{"formula": "amorphous Al2O3 with 7.2 OH per nm²", "case": "reaction WF6 → WF5* + F* at a full inhibitor layer of aniline (bound by aniline + OH* → C6H6N* + H2O; 4.5 per nm²), 1.11 nm² cell", "xc": "r²SCAN+rVV10", "remark": "not checked against measurements; a higher saddle may lie on the way; one patch of a glass that a learned potential made; the slab has a lower form", "ETS − E(separated reactants) [eV]": 1.86, "Ea from the adsorbed state [eV]": 2.17, "change in transition-state energy on inhibition, inhibited minus uninhibited, most favourable site on each surface [eV]": 3.32}
{"formula": "bare tungsten(110)", "case": "reaction HfCp(NMe2)3 → Hf(C5H5)(NMe2)2* + NMe2* (HfCp(NMe2)3 = (cyclopentadienyl)tris(dimethylamido)hafnium) at a full inhibitor layer of HCOOH (bound by HCOOH → CHO2* + ½ H2; 7.4 per nm²), 1.48 nm² cell", "xc": "rev-vdW-DF2//r²SCAN+rVV10", "remark": "not checked against measurements; from a constrained structure, not a true saddle; the inhibitors move aside, over an unknown barrier", "ETS − E(separated reactants) [eV]": 4.12, "Ea from the adsorbed state [eV]": 4.82, "change in transition-state energy on inhibition, inhibited minus uninhibited, most favourable site on each surface [eV]": 6.50}
{"formula": "amorphous HfO2 surface bearing 6.7 OH groups per nm²", "case": "reaction O-[C6H11]* + Hf(NMe2)4 → O-Hf(NMe2)3* + [C6H11]NMe2 (Hf(NMe2)4 = tetrakis(dimethylamido)hafnium) at a full inhibitor layer of 3-hexyne (bound by hexyne + H* → C6H11*; 2.5 per nm²), less one molecule per cell,, 1.19 nm² cell", "xc": "ωB97M-V//r²SCAN+rVV10", "remark": "not checked against measurements; an unconfirmed saddle; one patch of a glass that a learned potential made", "ETS − E(separated reactants) [eV]": -0.11, "Ea from the adsorbed state [eV]": 1.08}
{"formula": "bare ruthenium(0001)", "case": "reaction HfCl4 → HfCl3* + Cl* at a full inhibitor layer of pivalic acid (bound by tBuCOOH → C5H9O2* + ½ H2; 3.8 per nm²), less one molecule per cell,, 1.57 nm² cell", "xc": "r²SCAN+rVV10", "remark": "not checked against measurements; the inhibitors move aside, over an unknown barrier; the top may be a constrained point on the way into the layer", "ETS − E(separated reactants) [eV]": -0.06, "change in transition-state energy on inhibition, inhibited minus uninhibited, most favourable site on each surface [eV]": 2.76}
{"formula": "amorphous Si3N4 with 4.3 NH2 and 4.3 NH per nm²", "case": "reaction WF6 → WF5* + F* at a full inhibitor layer of acetic acid (bound by AcOH + NH2* → C2H3O2* + NH3; 4.3 per nm²), 1.16 nm² cell", "xc": "rev-vdW-DF2//r²SCAN+rVV10", "remark": "not checked against measurements; its edge-sharing tetrahedra may be unusually reactive; one patch of a glass that a learned potential made; the slab has a lower form", "ETS − E(separated reactants) [eV]": 0.03, "Ea from the adsorbed state [eV]": 0.41, "change in transition-state energy on inhibition, inhibited minus uninhibited, most favourable site on each surface [eV]": 0.35, "reaction energy before product desorption, relative to the separated reactants [eV]": -0.59}
{"formula": "pristine TiN(100)", "case": "reaction [CH3S]* + Ru(EtCp)2 → EtCp* + [CH3S]Ru(EtCp) (Ru(EtCp)2 = bis(ethylcyclopentadienyl)ruthenium) at a full inhibitor layer of methanethiol (bound by MeSH → CH3S* + ½ H2; 6.2 per nm²), 1.78 nm² cell", "xc": "r²SCAN+rVV10", "remark": "not checked against measurements; from a constrained structure, not a true saddle", "ETS − E(separated reactants) [eV]": 5.43, "Ea from the adsorbed state [eV]": 6.20}
{"formula": "amorphous SiBCN with 8% H (modelled as Si28B24N54C8H10)", "case": "reaction Si-C + NH3 → Si-NH2 + H-C of one molecule with one Si-C bond, at one 1.77 Å bond picked for a low transition state and for a low product, with the attacked Si bonded to 2 N and 1 C, and the leaving C to 1 B and 2 Si at angles of 110° and 117° to the bond", "xc": "r²SCAN+rVV10", "remark": "barely checked against measurements; the glass is a bond-switching model; this glass's gap and easiest reactions may be those of defects; probably about 0.2 eV too low, to judge by coupled cluster on molecules; the attacked bond doesn't fully break", "E(TS) − E(free molecule) − E(empty glass) [eV]": -0.46, "barrier height from the molecule's lowest-energy configuration adjacent to the bond [eV]": 1.42}
{"formula": "bare copper(111)", "case": "reaction Hf(NMe2)4 → C8H23HfN4* + H* (by C-H scission; Hf(NMe2)4 = tetrakis(dimethylamido)hafnium) at a full inhibitor layer of 1-octanethiol (bound by OctSH → C8H17S* + ½ H2; 6.1 per nm²), 1.48 nm² cell", "xc": "r²SCAN+rVV10", "remark": "not checked against measurements; a structure isn't fully relaxed; a surface atom is drawn up, over an unknown barrier; from a constrained structure, not a true saddle; its electronic state is in doubt", "ETS − E(separated reactants) [eV]": 4.35, "Ea from the adsorbed state [eV]": 4.84}